DFT results

Within ωB97M-V//r2SCAN+rVV10, the reaction Cl* + H* → HCl(g) (recombinative desorption) at the two atoms of one dimer (Si-Cl and Si-H) on Si(001)-2×1 with H background coverage around the reaction site and one Ge atom just beneath that site (2.36 nm² supercell) (remark: r2SCAN+rVV10 missed its lab check on barriers; no saddle was found) is found to have an activation energy of 3.17 eV.

The reaction O-AlMe(OiPr)* + H2O + H2O → O-Al(OH)(OiPr)* + CH4 + H2O (co-reactant's ligand exchange; following O-H* + AlMe2(OiPr) → O-AlMe(OiPr)* + CH4; the grafted Al is bonded to one O and one OH of the surface) on alpha-cristobalite SiO₂ (101) surface, single silanol coverage 4.9 /nm² (1.63 nm² supercell) was studied in ωB97M-V//r2SCAN+rVV10 (remark: r2SCAN+rVV10 missed its lab check on barriers), where its activation energy from the adsorbed state equals 1.29 eV, its apparent barrier referenced to separated reactants equals -0.23 eV and its backward barrier from the adsorbed products equals 1.84 eV.

The etch step (*Si)GeHF2 + HCl(g) → *SiH + GeHClF2(g) (HCl breaking the last Ge-Si back bond) on H/Si(111) at a coverage of one H on every top-layer Si atom (cell area 1.15 nm²) was studied in HSE06-D3(BJ)//r2SCAN+rVV10 (remark: r2SCAN+rVV10 missed its lab check on barriers), where its activation energy from the adsorbed state equals 1.83 eV, its ΔE‡ measured from the separated reactants equals 1.54 eV and its backward barrier from the surface-bound products equals 1.80 eV.

The reaction O-H* + MoCl5 → O-MoCl4* + HCl (with that O pulled off the surface) on a-MoO₃ surface (4.1 OH nm⁻²) representing the native oxide of molybdenum (surface cell area 1.46 nm²) was studied in rev-vdW-DF2//r2SCAN+rVV10 (remark: r2SCAN+rVV10 missed its lab check on barriers; from a constrained structure, not a true saddle; one patch of a glass that a learned potential made), where its activation barrier from the adsorbed state equals 0.79 eV and its transition-state energy referenced to the reactants at infinite separation equals -0.22 eV.